Calculations on Mn substituting for Mo in scheelite-type BaMoO4 (space group I41/a) (1 in 4) with r2SCAN+rVV10 yield a total spin magnetic moment of the cell of 1 Bohr magnetons and a maximum site-projected spin moment of 0.809 Bohr magnetons. Calculations on Ba<sub>2</sub>BiNbO<sub>6</sub>(010) (space group C2/m, no. 12) (t<sub>film</sub> = 9.0 Å) with LDA yield a conduction band minimum below the vacuum level of 3.5 eV. Calculations on the (100) surface of MnAgZn (space group P4/nmm) (6.9 Å film) with LDA (remark: doubtful) yield a vacuum work function of 3.8 eV. With SevenNet-0 (machine-learned potential), we obtain for TaPt<sub>5</sub> (space group C2/m, no. 12) a ΔH<sub>f</sub> of -0.5 eV per atom. Calculations on Li<sub>2</sub>BeGeSe<sub>4</sub> (space group I-4, no. 82) with AM05 yield an average electron effective mass of 0.70 m_0. Calculations on Y<sub>3</sub>CuZn<sub>2</sub> (space group P4/mmm, no. 123) with LDA (remark: doubtful: it includes the strain energy of another functional's geometry) yield a ΔH<sub>f</sub> of -0.3 eV per atom. Calculations on a neutral vacant germanium site (VGe) in Rh<sub>2</sub>ZnGe (space group Fm-3m, no. 225) (32-atom supercell, referenced to the pure elements) with OFR2 (remark: doubtful: it includes the strain energy of another functional's geometry) yield a ΔE<sub>f</sub> of 0.9 eV. Calculations on a substitutional lead impurity at the titanium site (PbTi) in Ti<sub>2</sub>AlN MAX phase (site fraction 1/16) with r²SCAN yield a substitutional energy of 5.1 eV. With r2SCAN+rVV10, we obtain for a neutral vacant phosphorus site (VP) in argyrodite Li<sub>6</sub>PO<sub>5</sub>Br (supercell of 52 atoms) a theoretical largest energy gap near the Fermi level of 3.943 eV and a theoretical ε(lowest unoccupied) − ε(highest occupied) of 0.000 eV. With MACE-MPA-0 (machine-learned potential), we obtain for PbSbO<sub>2</sub>I (space group Cmcm, no. 63) a G<sub>VRH</sub> of 16.93 GPa, a polycrystalline Young's modulus (Hill) of 44.45 GPa, a Hill-averaged Poisson ratio of 0.312, a longitudinal sound velocity v<sub>l</sub> (polycrystalline) of 2.956 km s⁻¹, a transverse wave speed c<sub>T</sub> in a polycrystalline solid of 1.544 km s⁻¹ and a Debye temperature from elastic wave velocities of 181.3 K. With r²SCAN, we obtain for Ti3TaC (space group C2/m) a density of electronic states g(E) within roughly 0.4 eV on either side of the Fermi level of 0.878 states/eV per atom. Calculations on the (100) surface of Cs2IrCl4Br2 (space group I4/mmm) (11.1 Å film) with GGA-PBEsol yield a net spin moment of 0.1 μ_B/atom. Calculations on Ti<sub>4</sub>NiGe<sub>3</sub>(100) (space group I4/mcm, no. 140) (t<sub>film</sub> = 9.7 Å) with r²SCAN (remark: doubtful) yield a γ<sub>surf</sub> of 2.1 J m⁻². Calculations on CsMgBi(100) (space group P4/nmm, no. 129) (t<sub>film</sub> = 12.5 Å) with HSE06 yield an ionisation energy of 3.4 eV. With r²SCAN, we obtain for the (100) surface of Zn3SSeTe (space group Imm2) (6.1 Å film) an avg. NN distance r<sub>NN</sub> of 2.390 Å, a distance between the top and bottom atomic planes of the slab of 4.692 Å and a smallest interatomic separation of 2.297 Å. With vdW-DF2, we obtain for La2PdO2 (space group I4/mmm) (remark: doubtful: it includes the strain energy of another functional's geometry) a ΔH<sub>f</sub> of -2.8 eV per atom.